Q: What does DFT-r2SCAN give for an O atom (bonded to 1 In, 1 Ga and 1 Zn at 1.83 to 2.09 Å) (the higher in coupling of 2 such) in low-density amorphous InGaZnO4 (4.75 g/cm³) (non-defective cell, melt-quench realization 7) (remark: such values missed their lab check; a learned potential made the glass)?
A: The nuclear quadrupole coupling constant C_Q of ¹⁷O is 5.15 MHz and the η (EFG) is 0.64.